* pristine p(2×2)-reconstructed Ge(100) with buckled dimers, Cl atom (bonded to Mo, and to Ge of the surface; one of 4 alike) of intact adsorbed MoOCl4, adsorption density 0.78 nm⁻²: r2SCAN on r2SCAN+rVV10 geometries (remark: at best metastable, as a reacted form is lower) Bader atomic charge q(Cl) in the electronic ground state -0.58 e, atoms-in-molecules (AIM) charge on Cl with the core vacancy present and its charge counted 0.01 e, Bader electron gain ΔN of the adsorbate in response to core ionization (overestimates the transferred charge) 0.33, initial-state ΔBE(Cl 2p3/2) range across like atoms (max − min) 0.19 eV
* clean monoclinic ZrO₂(1̄11) surface, Cl atom (bonded to 2 Zr of the surface) of reacted SiMe2Cl2 (split into C2H6ClSi (on O and Zr) and Cl (on Zr)), adsorption density 0.75 nm⁻²: r2SCAN on r2SCAN+rVV10 geometries (remark: other products may be lower) Bader atomic charge q(Cl) in the electronic ground state -0.73 e, atoms-in-molecules (AIM) charge on Cl with the core vacancy present and its charge counted 0.00 e, Bader electron gain ΔN of the adsorbate in response to core ionization (overestimates the transferred charge) 0.23
* β-Si₃N₄ (101̄0) with surface densities of 4.5 nm⁻² for NH₂ and 4.5 nm⁻² for NH, Cl atom (bonded to Al; accepting 2 H bonds from N) of intact adsorbed AlMe2Cl, adsorption density 0.76 nm⁻²: r2SCAN on r2SCAN+rVV10 geometries Bader atomic charge q(Cl) in the electronic ground state -0.84 e, atoms-in-molecules (AIM) charge on Cl with the core vacancy present and its charge counted -0.01 e, Bader electron gain ΔN of the adsorbate in response to core ionization (overestimates the transferred charge) 0.10
* IrSi in Pnma, chlorine at an interstitial site (Clᵢ), competing low-energy geometry with off-lattice host Si, Cl coordination: 2 Si + 3 Ir, d(Cl–nearest ideal Si site) = 0.74 Å: r²SCAN partial charge on chlorine from Bader analysis -0.62 e, chlorine atomic volume V from Bader partitioning 14.6 Å^3
* clean monoclinic HfO₂(001) surface, Cl atom (bonded to Zr, and to Hf of the surface; one of 2 alike) of intact adsorbed ZrCl4, adsorption density 0.95 nm⁻²: r2SCAN on r2SCAN+rVV10 geometries (remark: the surface is metastable, as it has a lower form; partly dissociated, with a bond stretched by over 18%; a bond of the surface opens) Bader atomic charge q(Cl) in the electronic ground state -0.64 e, atoms-in-molecules (AIM) charge on Cl with the core vacancy present and its charge counted 0.05 e, Bader electron gain ΔN of the adsorbate in response to core ionization (overestimates the transferred charge) 0.22, initial-state ΔBE(Cl 2p3/2) range across like atoms (max − min) 0.22 eV
* cuprite (Cu₂O), chlorine–chlorine defect pair (Cl_O–Cl_O), charge -2, atom: Cl with 4 Cu at 2.17 to 2.54 Å and 1 O at 2.77 Å, part of the defect: r²SCAN ground-state q_Bader(Cl) -0.61 e
* bare Cu(111) surface, Cl atom (in Cl4W; bonded to W, and to Cu of the surface; one of 3 alike) of the adsorbed product of the step WCl5 → WCl4* + Cl*, adsorption density 1.14 nm⁻²: r2SCAN on r2SCAN+rVV10 geometries (remark: may be in another magnetic state; the product may have lower forms) Bader atomic charge q(Cl) in the electronic ground state -0.54 e, atoms-in-molecules (AIM) charge on Cl with the core vacancy present and its charge counted -0.02 e, Bader electron gain ΔN of the adsorbate in response to core ionization (overestimates the transferred charge) 0.79
* (101) face of alpha-cristobalite (SiO₂) bearing 4.9 fluorine atoms per square nanometer, Cl atom (bonded to Ta; Cl-Ta 2.32 Å; one of 4 alike) of intact adsorbed TaCl5, adsorption density 0.61 nm⁻²: r2SCAN on r2SCAN+rVV10 geometries Bader atomic charge q(Cl) in the electronic ground state -0.51 e, atoms-in-molecules (AIM) charge on Cl with the core vacancy present and its charge counted 0.10 e, Bader electron gain ΔN of the adsorbate in response to core ionization (overestimates the transferred charge) 0.05, initial-state ΔBE(Cl 2p3/2) range across like atoms (max − min) 0.05 eV